Relaxed structures from a DFT study of In on Si's site at the Si core of the Frank partial of vacancy type in SiC (P63mc)

They can include metastable forms and reference structures, such as a clean host or a free molecule. Learned potentials proposed many of the starting structures, and made any amorphous part.

The defect in the dipole's cell (C360InSi359, net moment 1 μB), relaxed in r2SCAN:
720
Lattice="15.9459 -19.0004 0.0069 16.0182 19.0004 0.1043 0 0 12.3107" pbc="T T T"
C 14.196 -6.487 0.045
C 19.479 -6.552 0.061
Si 15.981 -5.93 0.059
Si 21.233 -5.874 0.068
C 16.028 -4.06 0.088
C 21.242 -4.013 0.082
C 10.711 -3.705 0.061
Si 17.791 -3.44 0.089
Si 12.549 -3.334 0.091
Si 22.976 -3.341 0.092
Si 28.199 -2.356 0.092
C 17.866 -1.567 0.115
C 23.079 -1.481 0.125
Si 16.127 -0.935 0.131
Si 21.309 -0.934 0.116
C 21.238 0.903 0.109
Si 19.514 1.55 0.119
C 8.99 2.865 0.115
C 24.689 3.141 0.109
C 14.293 3.41 0.143
C 19.491 3.42 0.109
Si 10.734 3.746 0.144
Si 21.251 3.984 0.098
Si 16.031 4.056 0.127
C 10.689 5.605 0.108
Si 7.119 5.746 0.064
C 16.011 5.929 0.106
Si 12.458 6.375 0.108
Si 17.771 6.57 0.098
C 7.128 7.654 0.063
C 12.469 8.253 0.091
C 17.77 8.462 0.084
Si 10.661 8.683 0.084
Si 15.993 9.076 0.085
C 10.664 10.566 0.068
C 12.691 -1.509 0.166
Si 10.981 -0.868 0.22
C 28.177 -0.4 0.221
C 16.121 0.93 0.154
Si 14.387 1.551 0.182
C 11.044 0.919 0.278
Si 24.329 1.361 0.305
Si 9.224 1.024 0.39
Si 6.358 0.231 1.224
C 8.001 -3.316 1.407
Si 4.463 -2.306 1.426
C 4.498 -0.357 1.354
C 16.786 -16.756 1.485
C 18.62 -14.201 1.525
C 13.234 -14.036 1.517
Si 15.033 -13.489 1.524
Si 20.408 -13.519 1.549
C 15.043 -11.569 1.547
C 9.73 -11.081 1.532
Si 13.287 -10.818 1.543
C 7.946 -8.381 1.507
Si 11.515 -8.143 1.542
C 6.168 -5.672 1.481
Si 7.972 -5.221 1.465
C 2.636 -2.905 1.458
Si 0.81 0.318 1.454
C 6.351 2.286 1.48
Si 2.667 2.877 1.478
C 20.403 -11.588 1.573
Si 18.609 -10.998 1.562
C 18.599 -9.098 1.578
C 13.267 -8.927 1.557
C 23.927 -8.746 1.602
Si 16.83 -8.458 1.575
Si 22.12 -8.309 1.594
C 16.844 -6.568 1.595
C 22.119 -6.441 1.605
C 11.521 -6.261 1.556
Si 18.609 -5.94 1.603
Si 13.34 -5.83 1.586
Si 23.871 -5.722 1.61
C 18.643 -4.067 1.624
C 13.398 -3.981 1.625
C 23.85 -3.908 1.616
Si 15.181 -3.418 1.632
Si 20.391 -3.41 1.627
Si 9.819 -3.009 1.603
Si 25.498 -2.98 1.608
C 29.138 -2.975 1.615
Si 24.217 -1.119 1.603
C 30.936 -0.317 1.593
C 25.334 0.417 1.572
Si 27.255 0.49 1.617
Si 22.185 1.525 1.598
C 27.374 2.515 1.602
Si 29.192 3.023 1.605
Si 8.039 3.308 1.628
C 22.088 3.375 1.641
Si 23.87 3.834 1.636
C 8.03 5.218 1.615
C 23.93 5.671 1.632
C 18.643 5.929 1.637
Si 25.752 6.027 1.63
Si 9.778 6.097 1.64
Si 15.126 6.535 1.643
Si 20.418 6.504 1.629
C 9.799 7.981 1.625
Si 7.984 8.374 1.604
C 15.124 8.421 1.627
C 20.421 8.388 1.618
Si 23.993 8.731 1.62
Si 13.33 8.94 1.627
Si 18.658 9.075 1.62
C 13.321 10.84 1.612
C 18.646 10.973 1.607
Si 11.512 11.301 1.604
Si 22.204 11.418 1.605
Si 16.862 11.628 1.607
C 11.499 13.221 1.595
C 16.848 13.549 1.594
Si 13.233 14.072 1.605
Si 18.644 14.171 1.585
Si 14.992 16.739 1.587
C 15.275 -1.554 1.67
C 20.471 -1.549 1.656
Si 13.548 -0.915 1.702
Si 18.72 -0.938 1.658
C 13.568 0.927 1.732
C 18.705 0.928 1.674
Si 16.963 1.562 1.685
C 11.679 3.322 1.693
C 16.898 3.438 1.665
Si 13.41 3.99 1.679
Si 18.644 4.054 1.652
C 13.372 5.84 1.65
C 9.951 -1.178 1.789
Si 11.829 1.507 1.791
C 8.766 -0.068 2.038
C 7.286 -0.56 2.609
Si 7.184 -2.509 2.902
Si 3.576 0.304 2.93
C 14.052 -16.695 3.035
Si 15.88 -16.1 3.032
Si 8.849 -7.843 3.045
C 8.835 -5.946 3.022
Si 5.317 -4.946 3.013
C 5.351 -3.003 2.974
C 1.737 -0.328 2.978
C 3.59 2.237 3.008
Si 5.407 2.908 3.029
C 15.917 -14.173 3.058
Si 17.715 -13.557 3.068
Si 12.384 -13.296 3.061
C 17.719 -11.638 3.095
C 12.384 -11.381 3.078
Si 15.944 -10.969 3.09
Si 21.266 -10.887 3.121
Si 10.639 -10.56 3.071
C 15.937 -9.074 3.108
C 21.254 -8.999 3.128
C 10.603 -8.67 3.076
Si 14.179 -8.364 3.101
Si 19.474 -8.437 3.123
Si 24.803 -8.045 3.145
C 14.196 -6.487 3.123
C 19.482 -6.548 3.14
C 24.806 -6.176 3.147
Si 15.982 -5.93 3.137
Si 21.238 -5.869 3.145
Si 10.663 -5.568 3.094
Si 26.527 -5.268 3.146
C 10.71 -3.705 3.138
C 26.5 -3.335 3.145
Si 28.183 -2.348 3.141
Si 29.992 0.347 3.127
Si 24.606 1.236 3.136
Si 26.561 3.323 3.148
C 5.385 4.871 3.08
Si 7.119 5.746 3.142
C 7.129 7.654 3.141
C 10.667 10.562 3.146
C 21.306 10.849 3.145
C 15.98 10.974 3.149
Si 19.541 11.586 3.143
C 14.159 13.477 3.142
C 19.534 13.505 3.126
Si 15.938 14.178 3.134
C 15.92 16.106 3.123
Si 17.741 16.746 3.102
C 16.029 -4.06 3.165
C 21.255 -4.002 3.158
Si 17.792 -3.438 3.166
Si 12.549 -3.334 3.168
Si 22.997 -3.326 3.151
C 17.866 -1.565 3.193
C 12.69 -1.51 3.243
C 23.168 -1.426 3.153
Si 16.129 -0.936 3.208
Si 21.372 -0.91 3.176
C 28.112 -0.278 3.152
C 16.13 0.929 3.227
C 21.347 0.924 3.2
Si 19.577 1.551 3.203
C 8.989 2.865 3.192
C 24.702 3.082 3.15
C 14.295 3.41 3.22
C 19.497 3.42 3.192
Si 10.734 3.746 3.221
Si 21.252 3.986 3.186
Si 16.033 4.056 3.203
C 26.601 5.25 3.159
C 10.689 5.604 3.186
C 16.011 5.928 3.183
C 21.277 5.85 3.172
Si 23.072 6.343 3.165
Si 12.458 6.373 3.186
Si 17.772 6.569 3.174
C 23.076 8.214 3.16
C 12.47 8.251 3.169
C 17.771 8.46 3.161
Si 10.663 8.68 3.162
Si 21.321 8.96 3.156
Si 15.994 9.074 3.163
Si 14.181 11.543 3.15
Si 10.98 -0.868 3.297
Si 14.392 1.55 3.257
C 11.043 0.919 3.355
Si 9.223 1.025 3.467
Si 6.36 0.231 4.303
C 4.502 -0.357 4.433
Si 7.973 -5.221 4.543
C 8.001 -3.316 4.485
C 2.639 -2.905 4.536
Si 4.465 -2.306 4.504
Si 0.805 0.32 4.528
C 16.789 -16.755 4.565
C 18.62 -14.201 4.603
C 13.238 -14.035 4.596
Si 15.035 -13.488 4.602
Si 20.408 -13.519 4.627
C 15.044 -11.569 4.625
C 9.731 -11.093 4.605
Si 18.609 -10.998 4.64
Si 13.287 -10.821 4.62
C 13.267 -8.928 4.634
C 7.948 -8.38 4.585
Si 11.516 -8.141 4.619
C 11.521 -6.26 4.633
C 6.168 -5.672 4.558
C 25.37 0.422 4.638
C 6.351 2.286 4.558
Si 2.669 2.877 4.557
C 20.403 -11.589 4.652
C 18.599 -9.098 4.656
C 23.927 -8.751 4.681
Si 16.831 -8.457 4.652
Si 22.12 -8.309 4.671
C 16.845 -6.567 4.673
C 22.12 -6.441 4.682
Si 18.611 -5.937 4.68
Si 13.34 -5.83 4.663
Si 23.87 -5.718 4.684
C 18.648 -4.063 4.699
C 13.397 -3.981 4.703
C 23.849 -3.897 4.687
Si 15.18 -3.418 4.708
Si 20.399 -3.402 4.698
Si 9.819 -3.009 4.681
Si 25.502 -2.981 4.686
C 29.127 -2.949 4.676
C 15.272 -1.554 4.744
C 20.497 -1.538 4.713
Si 24.242 -1.105 4.68
Si 18.735 -0.937 4.725
C 30.918 -0.313 4.659
Si 27.258 0.514 4.663
C 18.72 0.928 4.741
C 27.382 2.522 4.684
Si 29.2 3.028 4.683
Si 8.039 3.308 4.706
C 16.897 3.437 4.741
C 22.099 3.354 4.727
Si 23.881 3.801 4.694
Si 18.641 4.054 4.728
C 8.03 5.218 4.693
C 23.935 5.65 4.692
C 13.373 5.84 4.728
C 18.641 5.93 4.714
Si 25.756 6.007 4.7
Si 9.778 6.097 4.718
Si 15.127 6.534 4.72
Si 20.413 6.511 4.705
C 9.799 7.981 4.703
Si 7.984 8.372 4.683
C 15.126 8.419 4.705
C 20.417 8.393 4.696
Si 23.995 8.733 4.696
Si 13.331 8.937 4.705
Si 18.656 9.076 4.697
C 13.322 10.834 4.689
C 18.645 10.974 4.685
Si 11.515 11.295 4.685
Si 22.204 11.418 4.683
Si 16.863 11.627 4.685
C 11.502 13.212 4.679
C 16.851 13.548 4.672
Si 13.23 14.076 4.676
Si 18.646 14.17 4.663
Si 14.989 16.746 4.659
Si 13.547 -0.914 4.778
C 13.568 0.927 4.805
Si 22.227 1.5 4.808
Si 16.971 1.562 4.755
C 11.68 3.322 4.77
Si 13.41 3.989 4.755
C 9.951 -1.178 4.867
Si 11.828 1.507 4.867
C 8.766 -0.068 5.116
C 7.286 -0.56 5.687
Si 7.185 -2.509 5.98
Si 3.575 0.304 6.006
C 14.049 -16.695 6.114
Si 15.878 -16.1 6.111
C 15.915 -14.174 6.137
Si 17.714 -13.557 6.146
Si 12.383 -13.296 6.138
Si 10.639 -10.56 6.145
Si 8.849 -7.844 6.123
C 8.835 -5.946 6.1
Si 5.317 -4.947 6.091
C 5.351 -3.003 6.053
C 1.735 -0.328 6.051
Si 24.509 1.258 6.07
C 3.59 2.236 6.087
Si 5.406 2.908 6.107
C 17.718 -11.638 6.173
C 12.384 -11.381 6.156
Si 15.943 -10.97 6.168
Si 21.266 -10.887 6.199
C 15.936 -9.074 6.185
C 21.253 -8.999 6.205
C 10.603 -8.67 6.151
Si 14.179 -8.365 6.178
Si 19.474 -8.437 6.2
Si 24.802 -8.045 6.221
C 14.196 -6.487 6.2
C 19.481 -6.549 6.217
C 24.806 -6.176 6.221
Si 15.982 -5.93 6.214
Si 21.237 -5.869 6.221
Si 10.663 -5.568 6.172
Si 26.527 -5.269 6.225
C 16.029 -4.06 6.241
C 21.252 -4.002 6.232
C 10.71 -3.705 6.216
Si 17.791 -3.439 6.24
Si 12.549 -3.334 6.245
Si 22.992 -3.324 6.223
C 26.498 -3.336 6.225
Si 28.178 -2.347 6.21
C 23.155 -1.424 6.218
C 28.096 -0.278 6.18
Si 29.984 0.348 6.197
C 24.703 3.092 6.222
Si 26.552 3.323 6.228
C 5.385 4.871 6.159
C 26.602 5.251 6.235
Si 7.119 5.746 6.22
C 21.273 5.856 6.242
Si 23.071 6.341 6.227
C 7.129 7.653 6.22
C 23.075 8.213 6.231
C 12.47 8.251 6.247
C 17.771 8.461 6.239
Si 10.663 8.68 6.24
Si 21.321 8.959 6.232
Si 15.994 9.074 6.24
C 10.667 10.562 6.226
C 21.306 10.849 6.223
C 15.98 10.974 6.227
Si 14.18 11.543 6.224
Si 19.541 11.586 6.221
C 14.159 13.477 6.212
C 19.534 13.505 6.205
Si 15.938 14.178 6.208
C 15.919 16.106 6.194
Si 17.74 16.746 6.178
C 17.864 -1.565 6.257
C 12.69 -1.509 6.32
Si 16.127 -0.935 6.278
Si 21.356 -0.913 6.259
C 16.126 0.93 6.295
C 21.28 0.918 6.319
Si 14.39 1.551 6.329
Si 19.541 1.551 6.293
C 8.989 2.865 6.27
C 14.294 3.41 6.297
C 19.489 3.422 6.268
Si 10.734 3.746 6.298
Si 21.242 3.996 6.254
Si 16.032 4.056 6.279
C 10.689 5.604 6.264
C 16.011 5.929 6.261
Si 12.459 6.373 6.263
Si 17.771 6.57 6.252
Si 10.98 -0.868 6.375
C 11.043 0.92 6.432
Si 9.224 1.025 6.545
Si 6.359 0.231 7.381
C 4.499 -0.358 7.511
C 16.784 -16.757 7.644
C 6.168 -5.673 7.636
Si 7.973 -5.221 7.621
C 8.001 -3.316 7.563
C 2.636 -2.905 7.613
Si 4.463 -2.306 7.582
Si 0.806 0.318 7.601
C 6.351 2.285 7.636
Si 2.666 2.876 7.635
C 18.619 -14.202 7.681
C 13.231 -14.038 7.674
Si 15.03 -13.49 7.68
Si 20.407 -13.519 7.705
C 15.042 -11.57 7.702
C 20.403 -11.589 7.73
C 9.729 -11.082 7.678
Si 18.608 -10.999 7.718
Si 13.287 -10.819 7.697
C 18.598 -9.099 7.733
C 13.267 -8.927 7.711
Si 16.83 -8.458 7.729
C 7.946 -8.381 7.662
Si 22.119 -8.309 7.748
Si 11.515 -8.143 7.697
C 16.843 -6.569 7.75
C 11.521 -6.261 7.711
Si 13.34 -5.83 7.74
C 29.135 -2.974 7.735
C 30.927 -0.318 7.722
C 25.263 0.442 7.703
Si 27.211 0.497 7.704
Si 23.865 3.829 7.746
C 16.848 13.549 7.75
Si 13.232 14.072 7.746
Si 18.644 14.171 7.74
Si 14.989 16.738 7.73
C 23.927 -8.746 7.76
C 22.119 -6.441 7.758
Si 18.608 -5.941 7.757
Si 23.869 -5.72 7.756
C 18.639 -4.069 7.775
C 13.398 -3.981 7.78
C 23.846 -3.906 7.757
Si 15.181 -3.417 7.785
Si 20.387 -3.414 7.771
Si 9.819 -3.009 7.758
Si 25.493 -2.976 7.762
C 15.275 -1.553 7.82
C 20.46 -1.554 7.775
Si 24.205 -1.117 7.755
Si 18.711 -0.939 7.796
C 18.677 0.927 7.82
Si 16.946 1.563 7.833
C 27.365 2.513 7.764
Si 29.185 3.02 7.76
Si 8.039 3.307 7.784
C 11.679 3.322 7.848
C 16.892 3.439 7.82
C 22.075 3.384 7.794
Si 13.409 3.99 7.833
Si 18.638 4.057 7.807
C 8.03 5.218 7.771
C 23.927 5.668 7.757
C 13.372 5.84 7.806
C 18.641 5.931 7.793
Si 25.75 6.025 7.768
Si 9.778 6.097 7.796
Si 15.126 6.535 7.798
Si 20.415 6.508 7.784
C 9.799 7.981 7.781
Si 7.984 8.374 7.761
C 15.124 8.421 7.782
C 20.42 8.39 7.775
Si 23.993 8.731 7.772
Si 13.33 8.94 7.782
Si 18.657 9.075 7.775
C 13.321 10.839 7.767
C 18.645 10.973 7.763
Si 11.512 11.301 7.765
Si 22.204 11.418 7.76
Si 16.862 11.628 7.763
C 11.498 13.22 7.762
C 9.951 -1.177 7.945
Si 13.548 -0.914 7.854
C 13.567 0.927 7.881
Si 11.828 1.507 7.944
Si 22.123 1.536 7.89
C 8.767 -0.068 8.194
C 7.286 -0.56 8.765
Si 24.292 1.361 9.028
C 5.351 -3.003 9.13
Si 7.184 -2.509 9.057
C 28.144 -0.399 9.104
C 1.728 -0.329 9.13
Si 3.571 0.304 9.085
C 14.026 -16.705 9.194
Si 15.868 -16.105 9.19
C 15.911 -14.177 9.214
Si 17.712 -13.56 9.223
Si 12.377 -13.287 9.213
C 12.385 -11.375 9.233
Si 15.943 -10.969 9.245
Si 10.636 -10.562 9.223
C 10.602 -8.671 9.23
Si 8.848 -7.845 9.201
C 8.835 -5.946 9.177
Si 10.663 -5.568 9.249
Si 5.316 -4.947 9.168
C 3.589 2.236 9.164
Si 5.406 2.907 9.185
C 5.384 4.871 9.236
C 17.717 -11.639 9.25
Si 21.266 -10.885 9.277
C 15.936 -9.074 9.262
C 21.254 -8.995 9.285
Si 14.179 -8.364 9.256
Si 19.473 -8.438 9.278
Si 24.8 -8.036 9.302
C 19.478 -6.552 9.295
C 14.195 -6.487 9.277
C 24.802 -6.161 9.302
Si 15.98 -5.931 9.291
Si 21.232 -5.874 9.298
Si 26.52 -5.251 9.308
C 16.027 -4.06 9.319
C 21.24 -4.013 9.309
C 10.711 -3.705 9.294
Si 17.789 -3.441 9.319
Si 12.55 -3.334 9.323
Si 22.974 -3.339 9.284
C 26.487 -3.306 9.307
Si 28.19 -2.356 9.256
C 17.863 -1.567 9.34
C 23.074 -1.477 9.252
Si 21.301 -0.936 9.311
Si 29.981 0.325 9.252
C 8.99 2.865 9.348
C 24.683 3.134 9.268
C 19.485 3.422 9.349
Si 26.521 3.373 9.28
Si 21.244 3.99 9.339
C 26.59 5.283 9.298
C 10.689 5.605 9.342
Si 7.119 5.746 9.298
C 16.01 5.93 9.339
C 21.275 5.85 9.329
Si 23.073 6.332 9.311
Si 12.458 6.375 9.341
Si 17.77 6.571 9.33
C 7.128 7.654 9.297
C 23.077 8.207 9.312
C 12.469 8.253 9.325
C 17.77 8.462 9.317
Si 10.661 8.683 9.318
Si 21.322 8.958 9.311
Si 15.993 9.076 9.318
C 10.664 10.566 9.303
C 21.306 10.848 9.301
C 15.978 10.977 9.305
Si 14.179 11.548 9.304
Si 19.541 11.585 9.299
C 14.155 13.485 9.293
C 19.533 13.505 9.282
Si 15.936 14.18 9.287
C 15.914 16.108 9.273
Si 17.736 16.746 9.256
C 12.692 -1.509 9.398
Si 16.125 -0.935 9.359
C 16.114 0.93 9.378
C 21.208 0.901 9.37
Si 14.383 1.551 9.41
Si 19.493 1.551 9.365
C 14.291 3.41 9.375
Si 10.734 3.746 9.377
Si 16.029 4.057 9.358
Si 10.982 -0.868 9.453
C 11.045 0.92 9.51
Si 9.225 1.024 9.622
Si 6.358 0.231 10.458
C 8.001 -3.316 10.64
C 4.498 -0.358 10.587
C 16.782 -16.758 10.719
C 7.946 -8.382 10.74
C 6.168 -5.673 10.714
Si 7.973 -5.222 10.698
C 2.635 -2.905 10.691
Si 4.462 -2.306 10.659
Si 0.795 0.318 10.681
C 6.351 2.285 10.713
Si 2.664 2.875 10.712
C 18.618 -14.202 10.758
C 13.235 -14.021 10.751
Si 15.033 -13.484 10.757
Si 20.407 -13.519 10.782
C 15.044 -11.566 10.78
C 20.402 -11.589 10.807
C 9.727 -11.089 10.76
Si 18.607 -10.999 10.795
Si 13.288 -10.817 10.775
C 18.598 -9.1 10.811
C 13.267 -8.926 10.789
C 23.927 -8.745 10.836
Si 16.829 -8.459 10.807
Si 22.124 -8.299 10.827
Si 11.515 -8.142 10.774
C 16.842 -6.57 10.828
C 22.127 -6.424 10.837
C 11.521 -6.261 10.789
Si 18.607 -5.942 10.836
Si 13.34 -5.83 10.819
Si 23.88 -5.681 10.838
C 23.859 -3.837 10.842
Si 9.819 -3.009 10.836
Si 25.501 -2.862 10.84
C 29.119 -2.943 10.828
Si 23.936 -1.047 10.842
C 30.9 -0.319 10.809
In 27.221 0.521 10.827
C 23.938 0.782 10.835
C 27.309 2.717 10.841
Si 29.173 3.046 10.839
Si 23.88 3.79 10.847
C 8.03 5.218 10.848
Si 7.983 8.375 10.838
C 13.32 10.84 10.845
C 18.645 10.974 10.841
Si 11.513 11.303 10.84
Si 22.204 11.418 10.838
Si 16.862 11.629 10.841
C 11.499 13.221 10.833
C 16.848 13.55 10.827
Si 13.226 14.085 10.83
Si 18.644 14.171 10.818
Si 14.98 16.742 10.813
C 18.639 -4.069 10.855
C 13.398 -3.981 10.858
Si 15.181 -3.418 10.864
Si 20.388 -3.417 10.854
C 15.275 -1.553 10.902
C 20.467 -1.555 10.87
Si 13.549 -0.914 10.934
Si 18.711 -0.941 10.882
C 18.664 0.924 10.902
Si 22.095 1.456 10.881
Si 16.938 1.562 10.915
Si 8.039 3.307 10.861
C 11.679 3.322 10.926
C 22.1 3.316 10.87
C 16.89 3.439 10.898
Si 13.409 3.99 10.912
Si 18.635 4.058 10.886
C 23.927 5.641 10.851
C 13.372 5.841 10.884
C 18.64 5.932 10.871
Si 25.748 6.016 10.855
Si 9.778 6.098 10.873
Si 15.126 6.536 10.876
Si 20.414 6.511 10.863
C 9.798 7.982 10.858
C 15.124 8.421 10.86
C 20.419 8.392 10.852
Si 23.994 8.729 10.851
Si 13.33 8.941 10.86
Si 18.657 9.076 10.853
C 9.952 -1.178 11.022
C 13.567 0.927 10.964
Si 11.828 1.507 11.024
C 8.767 -0.068 11.271
C 7.286 -0.56 11.842
Si 7.184 -2.509 12.135
Si 5.316 -4.947 12.246
C 5.35 -3.003 12.207
C 1.728 -0.328 12.207
Si 3.571 0.304 12.161
C 3.589 2.236 12.24
C 14.03 -16.704 12.264
Si 15.87 -16.104 12.263
C 15.912 -14.176 12.291
Si 17.713 -13.559 12.301
Si 12.38 -13.285 12.296
C 17.717 -11.639 12.328
C 12.386 -11.374 12.311
Si 15.944 -10.969 12.324
Si 10.637 -10.561 12.302
C 15.936 -9.074 12.341
C 10.602 -8.671 12.308
Si 14.179 -8.364 12.334
Si 8.848 -7.845 12.278
C 8.835 -5.946 12.255
Si 10.662 -5.568 12.327
Si 5.406 2.907 12.262
C 5.384 4.871 12.313
Si 17.736 16.746 12.333
Si 21.266 -10.885 12.353
C 21.254 -8.994 12.359
Si 19.473 -8.438 12.355
Si 24.8 -8.036 12.374
C 24.803 -6.161 12.374
Si 26.521 -5.25 12.372
C 26.491 -3.304 12.37
Si 29.994 0.323 12.38
Si 26.528 3.378 12.405
C 26.593 5.285 12.408
C 21.277 5.846 12.396
Si 23.074 6.333 12.393
C 23.078 8.207 12.39
Si 21.323 8.958 12.389
C 21.307 10.848 12.379
C 15.978 10.977 12.382
Si 14.179 11.548 12.381
Si 19.541 11.585 12.377
C 14.155 13.486 12.37
C 19.533 13.505 12.36
Si 15.936 14.181 12.365
C 15.914 16.109 12.352
